Simulation summary

* Si₄O₅N₂ in non-crystalline form, one NO molecule, at one cell's bottleneck, in a ring of 6 Si, 1 N and 5 O atoms, centred 1.97 Å from the nearest atom of the undisturbed glass, closest contact N to O 2.33 Å, at the transition state: r²SCAN+rVV10 (remark: a learned potential made the glass; the search can miss sites where the gas takes an electron or reacts) maximum guest harmonic frequency in the frozen-host approximation 1890 cm⁻¹, 2nd highest harmonic frequency of the guest (host atoms fixed) 370 cm⁻¹, ω_harm of the guest (3rd highest mode, fixed host) 300 cm⁻¹, harmonic wavenumber ν̃ of the 4th highest guest mode in a rigid glass matrix 270 cm⁻¹, harmonic wavenumber ν̃ of the 5th highest guest mode in a rigid glass matrix 190 cm⁻¹
* amorphous Nb2O5, one H2 molecule, at one cell's lowest site, centred 2.43 Å from the nearest atom of the undisturbed glass, closest contact H to O 2.16 Å, at rest: r²SCAN+rVV10 (remark: a learned potential made the glass) maximum guest harmonic frequency in the frozen-host approximation 4220 cm⁻¹, 2nd highest harmonic frequency of the guest (host atoms fixed) 710 cm⁻¹, ω_harm of the guest (3rd highest mode, fixed host) 470 cm⁻¹, harmonic wavenumber ν̃ of the 4th highest guest mode in a rigid glass matrix 350 cm⁻¹, harmonic wavenumber ν̃ of the 5th highest guest mode in a rigid glass matrix 280 cm⁻¹, harmonic wavenumber ν̃ of the 6th highest guest mode in a rigid glass matrix 230 cm⁻¹